Calculated properties

| compound | system | theory | remark | ¹⁷O quadrupole coupling C_Q (eQV_zz/h) [MHz] |
|---|---|---|---|---|
| underdense amorphous InGaZnO4 of density 5.24 g/cm³ | O atom (bonded to 1 In, 1 Ga and 1 Zn; 2.75 Å from the defect) at an O vacancy (charge +2; the missing O was bonded to 1 Ga and 2 Zn; nearest metals Zn at 1.9 Å, Zn at 2.0 Å, Ga at 2.2 Å, Zn at 3.3 Å and Ga at 3.5 Å) | LAK on r²SCAN geometries | such values missed their lab check; a learned potential made the glass | 5.56 |